Computed values

1. BiInTi₆ (Amm2), neutral V_Bi, 32-site supercell: r²SCAN (remark: doubtful: the average over energy may be far from the value at the Fermi level itself, and can even change the other way) electronic DOS in a window of about ±0.4 eV centered on the Fermi energy 1.236 states/eV per atom
2. In3Ga2P4As (Cm), neutral Cu interstitial, 30-atom cell: SCAN+rVV10 theoretical maximum gap around the Fermi energy 0.764 eV, theoretical HOMO-LUMO energy gap ΔEHL 0.000 eV
3. Ga2TeSe (P63mc), Bi substituting for Te, under +0.8% of biaxial strain in the (0001) plane, 1 in 8: rev-vdW-DF2 length of lattice vector a 3.987 Å, lattice parameter c 16.32 Å, mean dopant–neighbour distance over the 3 closest atoms 2.716 Å, ΔV/V (per-atom volumes) -0.288 %
4. NiBi₂Sr₂Te₂O₁₂ (R3̄): GGA-PBEsol largest local spin magnetic moment μ_spin 1.526 μB
5. SnIr (P3̄m1), As_Sn, 1 in every 18 substituted: r²SCAN length of lattice vector a 3.966 Å, lattice parameter c 5.630 Å, mean dopant–neighbour distance over the 6 closest atoms 2.492 Å, ΔV/V (per-atom volumes) -1.224 %
6. AgSrSi (I4̄m2), neutral Si_Ag, 30-atom cell, chemical potentials of the pure elements: GGA-PBEsol E_form -0.68 eV
7. GaIn₂AlRb₄As₄O₂ (P1): GGA-PBEsol (remark: doubtful) hole effective mass (harmonic mean over directions) 0.355 mₑ
8. scheelite-type VLuO₄, C_O, 1 in every 16 substituted: r²SCAN length of lattice vector a 5.007 Å, lattice parameter c 11.01 Å, average distance from the impurity site to its closest neighbour 1.876 Å, ΔV/V (per-atom volumes) 1.694 %